Compound; System; Functional; Remark; d_min(Ru-Ta) across the interface [Å]
coincidence interface of Ru(0001) with bcc Ta(110); matched at 6:5 surface cells, rotated by 19.5°, Ta strained by 0.2% and -1.8%; r²SCAN; an idealized interface; 2.49